Computed values

[DFT-HSE06] chalcopyrite lithium indium telluride (#122): computed least direct gap = 2.32 eV [experiment: band gap 1.46 eV (chalcopyrite)]
[Boltzmann equation in r2SCAN] SrGa4O7 (strontium gallium oxide) (#15): share of the lattice thermal conductivity that is tunnelling between modes at 300 K by the Boltzmann equation in r2SCAN = 8.82 %, ratio of the best direction's lattice thermal conductivity to the worst's at 300 K by the Boltzmann equation in r2SCAN = 1.67, lattice thermal conductivity in its worst direction at 300 K by the Boltzmann equation in r2SCAN = 3.84 W/(m K), mean width of the phonons, as a share of their frequency, at 300 K by the Boltzmann equation in r2SCAN = 1.71 %, mean lattice thermal conductivity in r2SCAN at 300 K = 4.87 W/(m K)
[DFT-r2SCAN] magnesium tetraboride (MgB4) (#62): lattice thermal conductivity in its best direction at 300 K by the Boltzmann equation in r2SCAN = 17.07 W/(m K)
[r2SCAN, with independent particles] Zr5CoSb3 (zirconium cobalt antimonide) (#193): film's extinction coefficient k at 193 nm = 2.52, film's refractive index n at 193 nm = 1.76, thickness for an optical density of 3 at 193 nm = 42 nm
[r2SCAN+U] ZnFe2Sb2O8(OH)2 (P21/c): net magnetic moment = 0.00 μB per atom
[r2SCAN+U] MgV4O10 (magnesium vanadium oxide) (#38): density = 3.18 g/cm³, energy above competing phases = 67 meV/atom
[r2SCAN, with independent particles] Co-Pt-Al compound CoPtAl (#63): film's extinction coefficient k at 365 nm = 2.40, film's refractive index n at 365 nm = 2.01
[r2SCAN+rVV10] Sc-Ni compound Sc2Ni (#227), (100) surface, NSP calculation: surface energy = 1.75 J/m²
[DFT-r2SCAN] Li2US3 (lithium uranium sulfide) (#12): volume = 20.1 Å³ per atom
[DFT-r2SCAN] Hf5ZnSb3 (hafnium zinc antimonide) (#193), (11-22) surface: surface energy = 1.45 J/m²
[DFT-r2SCAN] lutetium stannate (Lu2Sn2O7) (#227): density = 8.47 g/cm³, energy above competing phases = -27 meV/atom, cohesive energy = 5.94 eV/atom
[DFT-HSE06] Eu2AsI (#166): computed band gap = 0.91 eV
[r2SCAN+rVV10] ordered Mg0.5Cd0.5Se (#122): formation energy = -1.09 eV per atom
[DFT-r2SCAN] Mn-Fe-Co compound MnFe5Co6 (#71): bulk modulus = 200 GPa
[PBEsol, with the gap widened to HSE06's] ordered Mg0.5Hg0.5Te (#122), carriers: holes: electronic permittivity with the gap widened to HSE06's = 7.4, static permittivity with the gap widened to HSE06's = 12.7
[linear response in r2SCAN] Nb2SiC (#194): electron-phonon coupling λ = 0.37
[DFT-r2SCAN] Ca2SiO4 (P-3m1), (20-21) surface: surface energy = 1.10 J/m²
[r2SCAN+rVV10] tantalum(V) oxide (Ta2O5) (#5): density = 9.61 g/cm³, energy above competing phases = 401 meV/atom, cohesive energy = 7.15 eV/atom [experiment: Ta2O5 (phase not stated): density 8.311 g/cm³; Ta2O5 (rhombic): cohesive energy 7.1745 eV per atom (0 K)]
[r2SCAN0] spinel magnesium orthogermanate: computed band gap = 6.70 eV [experiment: Mg2GeO4 (spinel, Fd-3m): optical gap 5.1 eV (film, spectroscopic ellipsometry)]
[Meep, on r2SCAN+rVV10] LiSr2ReO6 (lithium strontium rhenium oxide) (#87), gap: own, wavelength: 2000, pitch: 900, height: 1000: efficiency of a flat lens's zone at 2000 nm = 50.8 %
[DFT-r2SCAN] BaCa2MgSi2O8 (#147): lattice thermal conductivity in its best direction at 300 K by the Boltzmann equation in r2SCAN = 3.81 W/(m K)
[evGW0 from r2SCAN] CaZrGeO5 (#2): least direct gap by evGW0 = 6.82 eV
[r2SCAN+rVV10] Ga2Te2Se (Cc): volume = 29.4 Å³ per atom
[DFT-r2SCAN] Y2InN (P63/mmc): volume = 21.2 Å³ per atom